Computed values

Ag2HPS4 (space group P1)
functional: r2SCAN
bulk modulus: 28 GPa

Ta2W5 (space group C2/m)
functional: PET-OMAD-S (machine-learned potential)
bulk modulus: 258 GPa

Mg3Si2 (space group P4/mbm)
functional: PET-OMAD-S (machine-learned potential)
bulk modulus: 59 GPa

CoTeI (space group C2/m)
functional: LDA+U
bulk modulus: 31 GPa

Cs2KInBr4 (space group I4/mmm)
functional: HSE06
bulk modulus: 13 GPa

Mg3Hf2TiPd6 (space group Cmmm)
functional: r2SCAN
bulk modulus: 104 GPa

CoPd3Ni4 (space group I4/mmm)
functional: SevenNet-l3i5 (machine-learned potential)
bulk modulus: 194 GPa

Hf6In2S (space group Fm-3m)
functional: PET-OMAD-S+D3(BJ) (machine-learned potential)
bulk modulus: 113 GPa

AuSnSb2 (space group Cmmm)
functional: PET-OMat-S (machine-learned potential)
bulk modulus: 54 GPa

La5Pb2O12 (space group C2/m)
functional: r2SCAN
bulk modulus: 123 GPa

SrCd6ZnAg3 (space group Amm2)
functional: r2SCAN
bulk modulus: 60 GPa

Ta5W4Pt (space group P4/mmm)
functional: PBEsol
bulk modulus: 263 GPa

tetragonal zircon BiVO4 (space group I41/amd)
functional: PBEsol
bulk modulus: 121 GPa
measured: BiVO4 (C2/c): bulk modulus 150 GPa

WS2O (space group Cmme)
functional: PBEsol
bulk modulus: 38 GPa

NaTl3Br4 (space group Cmmm)
functional: PBEsol
bulk modulus: 21 GPa

LaPd (space group P21/m)
functional: MACE-MPA-0 (machine-learned potential)
bulk modulus: 60 GPa

Si3GeC2 (space group Cmc21)
functional: PBEsol
bulk modulus: 157 GPa

Cs3RbPd2Se4 (space group Cm)
functional: SevenNet-l3i5+D3(BJ) (machine-learned potential)
bulk modulus: 28 GPa

AgGa2AsSe2 (space group F222)
functional: r2SCAN
bulk modulus: 63 GPa

Ti3MnFe2 (space group P4/mmm)
functional: PBEsol
bulk modulus: 202 GPa

Ca3PtAl3Sn2 (space group P-62m)
functional: PBEsol
bulk modulus: 66 GPa

SrCaCuSb (space group I-4m2)
functional: optB88-vdW
bulk modulus: 40 GPa

Ti2Ni2AlBi (space group I-42d)
functional: PBEsol
bulk modulus: 129 GPa

Hf3Co2CuAu2 (space group Ama2)
functional: PET-OMat-S (machine-learned potential)
bulk modulus: 148 GPa